{"compound": "MoIr5", "space_group": "C2/m", "system": "(010) surface, 7.7 Å film", "method": "r2SCAN+D3(BJ)-ATM", "surface energy γ [J/m2]": 3.6}
{"compound": "Ag2ZnSiO4", "space_group": "No. 82", "system": "(100) slab, 7.4 Å thin film", "method": "GGA-PBEsol", "surface energy γ [J/m2]": 0.9}
{"compound": "KPtF6", "space_group": "R-3", "system": "(11-20) surface, 11.2 Å film", "method": "GGA-PBEsol", "surface energy γ [J/m2]": 0.1}
{"compound": "HfAgZn", "space_group": "No. 187", "system": "(11-20) slab, 11.3 Å thin film", "method": "PET-MAD-S 1.6 (machine-learned potential)", "surface energy γ [J/m2]": 1.7}
{"compound": "Ti3MoAl2", "space_group": "No. 164", "system": "(10-10) slab, 7.7 Å thin film", "method": "DFT-LDA", "remark": "doubtful: it includes the strain energy of another functional's geometry", "surface energy γ [J/m2]": 2.6}
{"compound": "Zr2N2Te", "space_group": "P63/mmc", "system": "(11-20) surface, 3.7 Å film", "method": "PET-OMAD-S (machine-learned potential)", "surface energy γ [J/m2]": 1.1}
{"compound": "SrPtGe", "space_group": "No. 198", "system": "(001) slab, 6.6 Å thin film", "method": "r2SCAN+D3(BJ)+SOC", "surface energy γ [J/m2]": 1.3}
{"compound": "Al2BAs3", "space_group": "No. 44", "system": "(010) slab, 11.4 Å thin film", "method": "LAK", "remark": "doubtful: it includes the strain energy of another functional's geometry", "surface energy γ [J/m2]": 1.1}